Simulation summary

CaCr2B6 (Immm) / r²SCAN / formation energy: -0.4 eV/atom
Ag2As2K3Na (Pm, monoclinic) / HSEsol+SOC / calculated widest gap near the Fermi level: 1.449 eV / calculated gap between filled and empty levels: 1.449 eV
TaRhNiZn (I-4m2), (100) surface, 5.8 Å film / WC / density of states within about 0.2 eV of the Fermi level: 0.810 states/eV per atom
Fe2RhPd (P4/mmm) / PBEsol+DMFT / largest lasting moment of a d shell in the paramagnet: 2.521 μB / largest instantaneous moment of a d shell: 2.779 μB
Mg4S3Te (Amm2, orthorhombic) / r²SCAN / hole mass (harmonic mean over directions): 0.587 m_e
Hf4GePN2 (P-6m2), neutral He interstitial, 32-atom cell, from the pure elements / MACE-MPA-0 (machine-learned potential) / formation energy: 0.5 eV
CaCl2I2Rb2 (I4/mmm, tetragonal), neutral native Rb interstitial (Rb(i)), 35-site supercell, all Δμ = 0 relative to the elemental phases / PET-OMat-S (machine-learned potential) / formation energy: 0.2 eV
Ca4La (R-3m, rhombohedral), neutral missing La atom (VLa), 35-site supercell, μ_Ca at the Ca-rich limit / PBEsol / formation energy: 1.4 eV